DFT results

Task: estimate the r²SCAN ΔSCF on r²SCAN+rVV10 geometries result for a surface Si atom (bonded to 3 O, and to Cl of the adsorbate; 1.5 Å below the adsorbate-free surface's top heavy atom) beside reacted Si(nPr)Cl3 (split into C3H7Cl2Si (on O) and Cl (on Si)) on dehydrated a-SiO₂ surface carrying free OH groups (1.4 per nm²) alongside strained, exposed Si atoms (surface coverage 0.69 nm⁻²) (remark: its lab check passed, but had no case like this; one small patch, and a learned potential made the glass; the surface is metastable, as it has a lower form; other products may be lower).
Answer: core-level Si 2p3/2 binding energy (from the vacuum level of the adsorbate-free surface, calibrated to one measured line) 109.17 eV, core-level Si 2p3/2 binding-energy shift (relative to the substrate's own line) 0.36 eV, initial-state part of the Si 2p3/2 shift (relative to the substrate's own line) 0.49 eV and final-state (screening) part of the Si 2p3/2 shift (relative to the substrate's own line) -0.13 eV

Task: estimate the r²SCAN ΔSCF on r²SCAN+rVV10 geometries result for a surface Si atom (bonded to 4 Ni and Si, and to F of the adsorbate; 0.1 Å above the adsorbate-free surface's top heavy atom; one of 2 alike) beside reacted octafluorocyclobutane (split into C4F6 (with no bond to the surface) and 2 × F (on Si)) on clean NiSi(010) surface (indexed in Pnma with b as the shortest axis) (surface coverage 0.89 nm⁻²) (remark: its lab check passed, but had no case like this; the thin slab distorts; the surface is metastable, as it has a lower form; other products may be lower).
Answer: core-level Si 2p3/2 binding energy (from the Fermi level, calibrated to one measured line) 100.04 eV, core-level Si 2p3/2 binding-energy shift (relative to the substrate's own line) 0.47 eV, initial-state part of the Si 2p3/2 shift (relative to the substrate's own line) 0.18 eV and final-state (screening) part of the Si 2p3/2 shift (relative to the substrate's own line) 0.29 eV